{"compound": "tetragonal WTa₂Si", "space_group": "P4₂/nbc, #133", "method": "r²SCAN", "theoretical band gap [eV]": 0.00}
{"compound": "SiB2O5", "space_group": "P3121", "method": "HSE06", "theoretical band gap [eV]": 8.38}
{"compound": "orthorhombic ZrInTbS₅", "space_group": "Cmc2₁, #36", "method": "r2SCAN+rVV10", "remark": "4f levels left out", "theoretical band gap [eV]": 0.89}
{"compound": "tetragonal Ti₂KF₇", "space_group": "I4/mmm, #139", "method": "r2SCAN+U", "theoretical band gap [eV]": 2.29}
{"compound": "tetragonal SmPbNaO₄", "space_group": "P4₁22, #91", "method": "HSE06", "remark": "4f levels left out", "theoretical band gap [eV]": 3.01}
{"compound": "In3F5", "space_group": "Pm", "method": "HSE06", "theoretical band gap [eV]": 2.93}
{"compound": "NaMn3CrSe5", "space_group": "Ama2", "method": "HSE06", "theoretical band gap [eV]": 1.31}
{"compound": "NaNbO3", "space_group": "Pna21", "experiment": "NaNbO3 (Pbcm): band gap = 3.48 eV", "method": "DD-r2SCANH with spin-orbit coupling", "theoretical band gap [eV]": 4.53}
{"compound": "cubic Sn₂Cs₂Se₃", "space_group": "P2₁3, #198", "method": "HSE06", "theoretical band gap [eV]": 2.28}
{"compound": "monoclinic Fe₉Mn₃O₁₆", "space_group": "Pm, #6", "method": "r2SCAN+U", "theoretical band gap [eV]": 0.37}
{"compound": "cubic ordered Ba₀.₅Sr₀.₅Hf₀.₅Ti₀.₅O₃", "space_group": "F4̄3m, #216", "method": "r²SCAN", "theoretical band gap [eV]": 2.93}
{"compound": "Nd2PdGeRu2O12", "space_group": "P312", "method": "HSE06", "remark": "4f levels left out", "theoretical band gap [eV]": 2.37}